LaNi3Zn2 [P6/mmm], (10-10) surface by the study of a molecule's splitting in DFT (r2SCAN, on a path from the gas that only a learned potential relaxed) (remark: on the LaNi side of (10−10)) -> Ea(H2S(g) dissociative adsorption, r2SCAN) 0.00 eV
hexagonal BaPd2Zn3(11-21) surface [P6/mmm, #191] by r²SCAN (remark: on (11−21), with the saddle 0.47 eV below the gas) -> Ea(H2S(g) dissociative adsorption, r2SCAN) 0.00 eV
MnNi4Zn3 [I4/mmm], (101) surface by r²SCAN (remark: on the MnNi2Zn side of (101), with the saddle 0.45 eV below the gas) -> Ea(H2S(g) dissociative adsorption, r2SCAN) 0.00 eV
tetragonal Ca2NiIn8(001) surface [P4/mmm, #123] by r²SCAN (remark: on the CaIn side of (001), with the saddle 0.24 eV below the gas) -> Ea(H2S(g) dissociative adsorption, r2SCAN) 0.00 eV
Ni2HfSi [P63/mmc], (0001) surface by the study of a molecule's splitting in DFT (r2SCAN, on a path from the gas that only a learned potential relaxed) (remark: on the Hf side of (0001)) -> Ea(H2S(g) dissociative adsorption, r2SCAN) 0.00 eV
Pd4AuB [C2/m], (31-2) surface by r²SCAN (remark: on (31−2), with the saddle 0.49 eV below the gas) -> Ea(H2S(g) dissociative adsorption, r2SCAN) 0.00 eV